compound; case; method; remark; result
gaseous YCl3(thf); name: trichloro(tetrahydrofuran)yttrium; binary-encounter-Bethe (BEB) theory on Hartree-Fock orbitals with an ωB97M-V threshold; not checked against measurements; "total electron-impact ionization cross section at the peak 23.5 Å²; energy of the electron-impact ionisation cross-section maximum 76 eV"
gaseous TaCl4Br; name: bromotetrachlorotantalum; binary-encounter-Bethe (BEB) theory on G0W0 levels//ωB97X-D3(BJ); not checked against measurements; "total electron-impact ionization cross section at the peak 21.9 Å²; energy of the electron-impact ionisation cross-section maximum 68 eV"
gaseous Ru(NH2); name: amidoruthenium; binary-encounter-Bethe (BEB) theory on G0W0 levels//ωB97X-D3(BJ); not checked against measurements; "total electron-impact ionization cross section at the peak 11.6 Å²; energy of the electron-impact ionisation cross-section maximum 66 eV"
gaseous SiH2(PH3); name: dihydrido(phosphine)silicon; binary-encounter-Bethe (BEB) theory on Hartree-Fock orbitals with an ωB97M-V threshold; this method missed its lab check; total electron-impact ionization cross section at the peak 9.66 Å²
gaseous GeH2(tBu); name: (tert-butyl)dihydridogermanium; binary-encounter-Bethe (BEB) theory on G0W0 levels//ωB97X-D3(BJ); this method missed its lab check; total electron-impact ionization cross section at the peak 16.5 Å²
gaseous W(CO)2(NH3); name: amminedicarbonyltungsten; binary-encounter-Bethe (BEB) theory on G0W0 levels//ωB97X-D3(BJ); not checked against measurements; "total electron-impact ionization cross section at the peak 18.2 Å²; energy of the electron-impact ionisation cross-section maximum 70 eV"
gaseous BMe2(OMe); name: methoxydimethylborane; binary-encounter-Bethe (BEB) theory on Hartree-Fock orbitals with an ωB97M-V threshold; this method missed its lab check; total electron-impact ionization cross section at the peak 11.8 Å²
gaseous Sn(OH); name: hydroxotin; binary-encounter-Bethe (BEB) theory on G0W0 levels//ωB97X-D3(BJ); this method missed its lab check; total electron-impact ionization cross section at the peak 6.73 Å²
gaseous Ge(OEt)4; name: tetraethoxygermane; binary-encounter-Bethe (BEB) theory on Hartree-Fock orbitals with an ωB97M-V threshold; this method missed its lab check; total electron-impact ionization cross section at the peak 29.8 Å²
gaseous SiF3(NMe2); name: (dimethylamino)trifluorosilane; binary-encounter-Bethe (BEB) theory on G0W0 levels//ωB97X-D3(BJ); this method missed its lab check; total electron-impact ionization cross section at the peak 13.3 Å²
gaseous CFClI; name: chlorofluoroiodomethyl radical; binary-encounter-Bethe (BEB) theory on G0W0 levels//ωB97X-D3(BJ); this method missed its lab check; total electron-impact ionization cross section at the peak 11.1 Å²
gaseous In(EtCp)Me2; name: (ethylcyclopentadienyl)dimethylindium; binary-encounter-Bethe (BEB) theory on Hartree-Fock orbitals with an ωB97M-V threshold; this method missed its lab check; total electron-impact ionization cross section at the peak 26.4 Å²
gaseous CoCp(CO)(py); name: carbonyl(cyclopentadienyl)(pyridine)cobalt; binary-encounter-Bethe (BEB) theory on G0W0 levels//ωB97X-D3(BJ); "not checked against measurements; a ground state's spin is unsure"; "total electron-impact ionization cross section at the peak 33.3 Å²; energy of the electron-impact ionisation cross-section maximum 80 eV"
gaseous Al(NH3); name: amminealuminium; binary-encounter-Bethe (BEB) theory on Hartree-Fock orbitals with an ωB97M-V threshold; "this method missed its lab check; a structure keeps a stray imaginary mode"; total electron-impact ionization cross section at the peak 9.46 Å²
gaseous C2F5CH2OH; name: 2,2,3,3,3-pentafluoro-1-propanol; binary-encounter-Bethe (BEB) theory on G0W0 levels//ωB97X-D3(BJ); this method missed its lab check; total electron-impact ionization cross section at the peak 12.9 Å²
gaseous Co(vtms)(CO)(NO); name: carbonyl(nitrosyl)(vinyltrimethylsilane)cobalt; binary-encounter-Bethe (BEB) theory on G0W0 levels//ωB97X-D3(BJ); "not checked against measurements; spin-contaminated"; "total electron-impact ionization cross section at the peak 28.2 Å²; energy of the electron-impact ionisation cross-section maximum 82 eV"
gaseous GeMeCl3; name: trichloro(methyl)germane; binary-encounter-Bethe (BEB) theory on Hartree-Fock orbitals with an ωB97M-V threshold; this method missed its lab check; total electron-impact ionization cross section at the peak 14.5 Å²
gaseous SeH(hmds); name: (bis(trimethylsilyl)amido)hydridoselenium; binary-encounter-Bethe (BEB) theory on Hartree-Fock orbitals with an ωB97M-V threshold; this method missed its lab check; total electron-impact ionization cross section at the peak 29.6 Å²
gaseous GaPhCl2; name: dichloro(phenyl)gallium; binary-encounter-Bethe (BEB) theory on G0W0 levels//ωB97X-D3(BJ); this method missed its lab check; total electron-impact ionization cross section at the peak 22.8 Å²
gaseous MoBr(CO)4; name: bromotetracarbonylmolybdenum; binary-encounter-Bethe (BEB) theory on G0W0 levels//ωB97X-D3(BJ); not checked against measurements; "total electron-impact ionization cross section at the peak 21.7 Å²; energy of the electron-impact ionisation cross-section maximum 79 eV"
gaseous MeOH; name: methanol; binary-encounter-Bethe (BEB) theory on G0W0 levels//ωB97X-D3(BJ); this method missed its lab check; total electron-impact ionization cross section at the peak 5.14 Å²
gaseous TeOCl; name: chlorooxotellurium; binary-encounter-Bethe (BEB) theory on G0W0 levels//ωB97X-D3(BJ); this method missed its lab check; total electron-impact ionization cross section at the peak 9.64 Å²
gaseous Ti(NEtMe)2; name: bis(ethylmethylamido)titanium; binary-encounter-Bethe (BEB) theory on G0W0 levels//ωB97X-D3(BJ); not checked against measurements; "total electron-impact ionization cross section at the peak 28.9 Å²; energy of the electron-impact ionisation cross-section maximum 72 eV"
gaseous SnCl3(NSi2H6); name: trichloro(disilylamido)tin; binary-encounter-Bethe (BEB) theory on G0W0 levels//ωB97X-D3(BJ); this method missed its lab check; total electron-impact ionization cross section at the peak 23.7 Å²